r2SCAN+rVV10//rev-vdW-DF2 gives Ru(acac)2(CO)2(ads) → Ru(acac)2(CO)(ads) + CO(ads) on H-precovered Ru(10-15) (8.9 H/nm²) (1.69 nm² cell, acac: acetylacetonate) (remark: the same calculation in rev-vdW-DF2 missed its lab check on clean surfaces' barriers; any barrier to entering the layer is left out) a TS energy vs. gas-phase reactant of -3.21 eV.
HSE06 predicts that Co substituting for Mo adjacent to V_Te in free-standing monolayer 2H-MoTe2 (remark: such sites, shapes and spins missed their lab check) has a Co–Te bond length to the nearest neighbor (q = +2) of 2.54 Å, a net Bader charge of Co in the +2 charge state of 0.32 e, a Co–Te bond length to the nearest neighbor (q = +1) of 2.51 Å, a net Bader charge of Co in the +1 charge state of 0.25 e, a Co–Te bond length to the nearest neighbor (q = 0) of 2.51 Å and a net Bader charge of Co in the 0 charge state of 0.12 e.
r2SCAN gives the Rh_Al defect in ordered In0.25Al0.75As (space group P-43m, No. 215) (alloy with ordered site occupancies) a nearest-neighbor Rh-As distance (charge state +2) of 2.39 Å, a displacement of Rh from the lattice site in charge state +2 of 0.02 Å, a nearest-neighbor Rh-As distance (charge state +1) of 2.41 Å, a displacement of Rh from the lattice site in charge state +1 of 0.03 Å, a nearest-neighbor Rh-As distance (charge state -2) of 2.44 Å and a displacement of Rh from the lattice site in charge state -2 of 0.09 Å.
rev-vdW-DF2 gives the band of the bend of CH bonded to two C (mixed with the C-C stretch of CH bonded to two C; antisymmetric deformation of CH3 bonded to C; the highest in wavenumber of 7 such; one mode per cell) at the reacting site after the step O-H* + Hf(MeCp)2Me(OMe) → O-Hf(MeCp)2(OMe)* + CH4 on hydroxylated α-Al2O3(0001) surface with 15.3 bridging OH groups per nm² (slab model with a cell area of 1.4 nm²) (remark: such values missed their lab check in r2SCAN+rVV10; the product may have lower forms) a harmonic vibrational frequency of 1384 cm^-1.
HSE06 predicts that a H_i-Nb_Hf pair in monoclinic HfO2 (space group P2_1/c, No. 14) (+1 charge state, S = 1/2, symmetry close to C1) has a total hydrogen spin population of 0.02 electrons, a total hafnium spin population of 0.03 electrons, a total niobium spin population of 0.77 electrons and a total oxygen spin population of 0.19 electrons.
r2SCAN gives one B atom captured by the Al monovacancy in Al3Ni2 (space group P-3m1, No. 164) (most favorable of the nonequivalent Al sites, B surrounded by 6 Ni and 6 Al, counting the cost of creating the vacancy, B supplied by B2H6 with H2 evolution, Al chemical potential from its elemental phase) (remark: not checked against measurements) an energy of solution ΔE_sol (ZPE not included) of 2.23 eV and a heat of solution with zero-point correction of 1.83 eV.
PBEsol gives the band of the Si-O stretch of OH bonded to Ga and Si (one mode per cell) at the reacting site before the step Ga-O-H* + HfCl4 → Ga-O-HfCl3* + HCl (earlier: GaMe3 binds at O-H and loses Me as CH4, then H2O replaces the grafted group's Me with OH, releasing CH4 (twice)) on (101)-oriented alpha-cristobalite SiO2 with 4.9 Q3 Si-OH surface sites per nm² (slab model with a cell area of 1.6 nm²) (remark: not checked against measurements; another conformer than in r2SCAN+rVV10; rough, from few k-points) an in-plane infrared intensity I_x + I_y per cell of 430 km/mol.
ωB97M-V/C-PCM//B3LYP-D4 predicts that the aqueous oxidation of the Ge-Ge bond of Ge(GeH3)2(OH)-GeH3 (a cluster model of germanium) by H2SO5 (3 further explicit waters, etchant at 1 mol/L, its parts already together, one-step oxidation) (remark: this method missed its lab check; the change with temperature is unreliable; B3LYP-D4 and ωB97M-V disagree, so the saddle may be misplaced; probably too high, as this functional overestimates saddles with a long O-O bond; ωB97M-V's barriers for Ge and SiGe are far above those from measured etch rates) has a per-bond log10 TST rate (rate in s⁻¹) for 1 M preassociated etchant at T = 80 °C of -6.1 and a per-bond log10 TST rate (rate in s⁻¹) for 1 M preassociated etchant at T = 130 °C of -4.9.
HSE06 on r2SCAN geometries predicts that an O atom (neighbours Ga at 1.84 Å (which has 4 O), Ga at 1.85 Å (4 O), In at 2.17 Å (3 O); 2.86 Å from the defect) at an O vacancy holding one H (charge 0; as H on metal; the missing O was bonded to 4 In; nearest metals In at 2.2 Å, In at 2.3 Å, In at 2.6 Å, In at 2.7 Å and Ga at 3.6 Å) in low-density a-InGaZnO4 (ρ = 5.53 g/cm³) (remark: not checked against measurements; a learned potential made the glass; this form is never the stable one in HSE06) has an A_iso(¹⁷O) of -112 MHz, a smallest-magnitude ¹⁷O A-tensor principal component of -100 MHz, an intermediate-magnitude principal component of the oxygen-17 hyperfine interaction of -101 MHz and a principal ¹⁷O HFCC (largest in magnitude) of -135 MHz.
RPBE//rev-vdW-DF2 gives the surface reaction H2* + F* ⟶ HF* + H* over mixed Al–Rh-terminated RhAl(110) with 9.9 nm⁻² of preadsorbed F (periodic surface cell of 1.01 square nanometres) (remark: the layer has a lower arrangement that the search missed; the barrier may be too high, as the path starts above the reactants' lowest state; the surface itself rearranges; the search may have missed a lower arrangement of the layer; may include a further rebuilding of the surface; only an estimate, as no saddle converged; the clean surface's value is doubtful; it binds differently on the clean surface) a change in transition-state energy from the clean surface, with both energies relative to the gas of 0.49 eV.
HSE06 on r2SCAN geometries gives an O atom (bonded to 3 Ga and 1 Zn; 2.97 Å from the defect) at an O vacancy holding one H (charge -1; as H on metal; the missing O was bonded to 1 In, 2 Ga and 1 Zn; nearest metals Zn at 2.1 Å, In at 2.2 Å, Ga at 2.2 Å, Ga at 2.8 Å and Zn at 3.1 Å) in amorphous In-Ga-Zn oxide (In:Ga:Zn = 1:4:1) (remark: such values missed their lab check; a learned potential made the glass; it may ionize in a larger cell; metals trap two of the electrons, and in HSE06 such forms are almost never as stable as charge +1) a ¹⁷O C_Q of -3.61 MHz.
RPBE//r2SCAN+rVV10 predicts that the etch step (*Si)3Si(OH) + HF(g) + HF(g) → (*Si)2SiF(OH) + *SiH + HF(g) (HF breaking the Si-Si back bond, with a second HF as the proton's relay) on Si(111):OH (one OH bound to each first-layer Si) (lateral cell size: 1.15 nm²) (remark: not checked against measurements) has a combined adsorption energy E_ads of both molecules in the pre-reaction complex (negative if favourable) of -0.83 eV, a net energy change from isolated reactants to isolated products of 0.04 eV, an overall reaction energy at the best site identified (reactants and products both separated) of -0.11 eV and a ΔE (separated reactants → adsorbed products) of -0.16 eV.
DD-PBE0 on HSE06 geometries predicts that the Ni_Ti defect in rutile O2Ti (charge -2, spin 1, about D2h symmetry, nucleus: Ti with 6 O at 1.87 to 2.00 Å, 3.54 Å from the atom with the most spin, mean of 4 alike) (remark: hardly checked against measurements for such a metal) has a ⁴⁷Ti isotropic hyperfine coupling constant of 0.34 MHz and a ⁴⁷Ti anisotropic hyperfine coupling b (A∥ = a + 2b) of 0.17 MHz.
r2SCAN+rVV10 gives the etch step (*As)2(*AsH)GaCl → the surface without it + GaCl(g) (GaCl leaving; once the site has reacted with 1 HCl) on bare GaAs(110) (1.35 nm² cell) a post-reaction outward dipole of the simulation cell minus that of the pre-reaction surface (any gas-phase product excluded) of 0.22 e Å.
PBE0-D3(BJ) on r2SCAN+rVV10 geometries gives the reaction Hf-O + HCl → Hf-Cl + H-O of one molecule with one Hf-O bond in amorphous-phase Hf2Si2O5N2 (one bond picked for low TS energy, r = 2.04 Å, attacked Hf coordination: 2 N + 3 O, leaving O coordination: 3 Hf (100°, 143° to the bond)) (remark: the same calculation in r2SCAN+rVV10 missed its lab check on reaction energies; a learned potential made the glass; the search is unsure in glasses with a metal; the molecule splits at another bond first; the attacked bond doesn't fully break) an energy of the product minus that of the free molecule plus the empty glass of -1.10 eV.
RPBE//rev-vdW-DF2 predicts that SiBr3N(CH3)2/ZrSi2(021) (c < a < b setting, Si-terminated) (remark: the same calculation in rev-vdW-DF2 missed its lab check) has an adsorption energy, with more negative values meaning stronger binding of 0.38 eV and a formation energy referenced to gas-phase CH4, NH3, SiH4, HBr and H2 of 0.31 eV.
RPBE predicts that diffusion of the pair of substitutional Si and a vacancy on Ti sites along the Σ13 (510)[001] symmetric tilt grain boundary in rock-salt TiN (remark: not checked against measurements; not relaxed in its magnetic state) has a migration barrier along [001] of 2.20 eV, an excess migration barrier over bulk for the easiest direction of -1.12 eV and a migration barrier in the easiest direction minus the bulk's, plus the segregation energy of -2.22 eV.
LAK on r2SCAN geometries gives an In atom (neighbours O at 2.11, 2.16, 2.17, 2.17 and 2.30 Å; H at 1.82 Å; nearest metal Zn at 3.16 Å; 1.82 Å from the defect) at interstitial H (charge -1; as H on metal; nearest metals In at 1.8 Å, Zn at 1.9 Å, Zn at 2.5 Å, Zn at 3.0 Å and Zn at 3.0 Å) in amorphous In-Ga-Zn oxide (In:Ga:Zn = 1:3:6) (remark: such values missed their lab check, which had only other elements; a learned potential made the glass; usually not the lowest form at this charge) a C_Q (e²qQ/h) of ¹¹⁵In of -221 MHz and a quadrupolar asymmetry parameter η_Q of 0.55.
r2SCAN gives an O atom (bonded to 1 In and 2 Ga; 3.70 Å from the defect) at an O vacancy holding two H (charge +2; as one H on metal and a hydroxyl; the missing O was bonded to 3 In and 1 Ga; nearest metals In at 2.0 Å, In at 2.2 Å, Ga at 2.4 Å, In at 2.8 Å and In at 3.8 Å) in amorphous indium gallium oxide with an atomic In:Ga ratio of 1:1 (remark: such values missed their lab check; a learned potential made the glass) a ¹⁷O C_Q of 4.10 MHz and a quadrupolar asymmetry parameter η_Q of 0.35.
rev-vdW-DF2 gives the reaction Hf(CH3O)(MeCp)2(NH)* → Hf(CH3O)(MeCp)2N* + H* on Hf/N-terminated HfN(100) (remark: this method missed its lab check) an activation energy (E_a) relative to the adsorbed reactant state of 1.44 eV.
RPBE predicts that silicon diffusing along a symmetric Σ3 (111)[1-10] tilt grain boundary in BCC molybdenum (remark: the same calculation in r2SCAN missed its lab check) has a substitutional silicon energy relative to the most stable silicon state there of 0.00 eV and an energy of interstitial or interstitialcy Si above the most favourable Si configuration there of 0.12 eV.
r2SCAN-D4//rev-vdW-DF2 predicts that solid Fe(hfac)2(thf)2 (Pna2_1 molecular solid, Z = 8) (remark: the same calculation in rev-vdW-DF2 missed its lab check on differences between like compounds) has a vibrationless sublimation energy Δ_subE at 0 K of 136.8 kJ/mol, a ΔH_subl at 298 K (est., static energy less 2RT) of 131.9 kJ/mol and a van der Waals (D4) contribution to the static-lattice sublimation energy of 82.6 kJ/mol.
r2SCAN predicts that an Pt atom dissolved interstitially in amorphous W39Si23N38 (optimized from starting points in the largest free-volume pockets, avg. over sites) (remark: not checked against measurements; a learned potential made the glass) has a solution energy referenced to bulk Pt of 0.16 eV.
LAK ΔSCF on r2SCAN geometries predicts that a hydroxyl's O at interstitial H (charge -1; with two electrons trapped on metals) in amorphous indium gallium zinc oxide with an atomic ratio of In:Ga:Zn = 2:2:1 (remark: a learned potential made the glass; some sites may ionize in a larger cell; some sites aren't minima in HSE06; some sites include a lasting rearrangement of the glass; most sites are probably less stable than at charge +1) has a 1σ scatter in ΔE_B(O 1s) over 33 sites of 0.50 eV.
TASK on r2SCAN geometries predicts that Zn2SnO4 (P4122) with 3.12% of the Zn atoms replaced by Sb (7.7×10²⁰ cm⁻³) (periodically repeated neutral dopants, site with 4 O neighbors and point symmetry 2, r2SCAN lattice constants of the pristine host, no SOC) (remark: not checked against measurements; one dopant per cell can't show mixed charge states) has a free electrons per dopant of 1.
PW6B95-D3(BJ)//ωB97X-D3(BJ) predicts that the gas-phase silylation Cu(P(CH3)3)(acac) + Si2H6 → Cu(P(CH3)3)(SiH3) + SiH3OC(CH3)(CHC(CH3)(O)) (acac: acetylacetonate) (remark: not checked against measurements) has an activation enthalpy at 298 K relative to the separated reactants on the singlet surface of 55.2 kJ/mol.
HSE06 gives a Be_B-Be_B pair in hexagonal BN (at the measured lattice, charge +1, spin 3/2, about C1 symmetry, nucleus: B with 3 N at 1.42 to 1.45 Å, 3.12 Å from the atom with the most spin) (remark: in a test radical the isotropic part was over 25% off the all-electron value) a ¹¹B Fermi contact term A_iso of -8.73 MHz and a dipolar hyperfine coupling T of ¹¹B (A∥ = a_iso + 2T) of -1.51 MHz.
RPBE predicts that Nb on W's site next to O on Se's site in 2H-WSe2 (space group P63/mmc) (2H polytype, at the measured lattice, charge -1, Cs symmetry, local vibrational mode: the highest of 5) has a harmonic frequency of 500 cm^-1.
LAK on r2SCAN geometries predicts that an O atom (bonded to 2 In and 2 Zn; 3.67 Å from the defect) at an O vacancy holding two H (charge +2; as one H on metal and a hydroxyl; the missing O was bonded to 3 In and 1 Zn; nearest metals Zn at 1.7 Å, In at 2.0 Å, In at 2.6 Å, In at 3.0 Å and In at 3.6 Å) in amorphous indium zinc oxide with an atomic In:Zn ratio of 1:3 (remark: such values missed their lab check; a learned potential made the glass) has a ¹⁷O C_Q of 2.56 MHz.
HSE06 on r2SCAN geometries gives an Mn atom dissolved interstitially in amorphous Al2O3 (total charge +2, E_F halfway between the band edges, sample mean over cells with the metal at each cell's lowest-energy site) (remark: not checked against measurements; a learned potential made the glass; the glass settled further in some cells) a formation energy with μ_Mn set to the energy of an isolated Mn atom of -3.55 eV.
TASK on r2SCAN geometries predicts that AlP (F-43m) with Te on 3.12% of the P sites (7.6×10²⁰ cm⁻³) (periodic array of neutral dopants, at the undoped r2SCAN lattice, no spin-orbit coupling) (remark: not checked against measurements) has a rigid-band Fermi level above the CBM of the pristine host at the same electron density of 0.370 eV and a DOS at the Fermi level in the rigid-band approximation (undoped host, same electron density) of 3.5e+21 per eV per cm³.
r2SCAN gives an O atom (of a hydroxyl; neighbours Zn at 2.18 Å (which has 5 O), In at 2.27 Å (6 O), In at 2.37 Å (6 O); H at 0.970 Å; 0.97 Å from the defect) at interstitial H (charge -1; as a hydroxyl; nearest metals In at 2.4 Å, Zn at 2.5 Å, In at 2.7 Å, In at 2.9 Å and In at 2.9 Å) in amorphous In-Zn oxide (In:Zn = 5:1) (remark: such values missed their lab check; a learned potential made the glass; it may ionize in a larger cell; metals trap two of the electrons, and in HSE06 such forms are almost never as stable as charge +1) a ¹⁷O C_Q of -6.31 MHz and a quadrupolar asymmetry parameter η_Q of 0.41.